[rev-vdW-DF2] reaction HF* → F* + H* on Mo/N-terminated β-Mo2N(001) (remark: this method missed its lab check): activation barrier relative to the adsorbed reactant = 0.06 eV, transition-state energy relative to the gas-phase reactant = -0.43 eV
[LC-ωPBE-D3(BJ)/SMD//B3LYP-D4 with no outer waters] the aqueous conversion of [Co(CO3)(H2O)4] (distorted octahedral, quartet, ligand bound by 2 O) to [Co(CO3)(H2O)3] (trigonal bipyramidal, quartet, ligand bound by 2 O), balanced by liquid water; ligand, in any protonation state: carbonate (remark: not checked against measurements): change in standard Gibbs free energy at 25 °C = 5.1 kJ mol⁻¹
[rev-vdW-DF2] CH3CH2OH adsorbed on Ru(0001) (remark: this method missed its lab check): E_ads (negative if bound) = -0.83 eV, formation energy (gas-phase references: CH4, H2O, H2) = 0.83 eV
[PBEsol] wurtzite AlN with Y on 16.7% of the cation sites, (0001) film at +3% biaxial strain, one quasi-random Al40Y8N48 cell (remark: the same calculation in r2SCAN+rVV10 missed its lab check): ion-clamped dielectric constant perpendicular to c = 5.21, optical dielectric constant along the c-axis = 5.38